Simulation summary

We ran HSE06 on an Y–F defect pair (Y(Zr)–F(O)) in m-ZrO2 (charge +1, spin 1/2, on the O site with 3 Zr at a mean 2.09 Å, about C1 symmetry, nucleus: Zr with 7 O at 2.05 to 2.28 Å, 2.18 Å from the atom with the most spin) (remark: the isotropic part is numerically unsure by about 3 MHz; the isotropic part lacks core polarization) and found that its ⁹¹Zr principal hyperfine coupling constant of smallest magnitude is 9.42 MHz, its intermediate-magnitude principal value of the ⁹¹Zr hyperfine tensor is 10.2 MHz and its A(⁹¹Zr) principal value (largest in magnitude) is 11.5 MHz.